Crystal & Symmetry & System & Functional & Theoretical band gap [eV] \\
\hline
tetragonal Pb$_{3}$Sn$_{2}$SeTe$_{4}$ & I4mm & - & HSE06 & 0.50 \\
trigonal MgAgInSn intermetallic & P3m1 & lattice parameters set to MgPdInSn values & r²SCAN & 0.00 \\
Cd7SeTe6 & R3m & - & HSE06 & 1.28 \\
orthorhombic MoTaNbAl$_{9}$ intermetallic & Fmm2 & - & GAM & 0.00 \\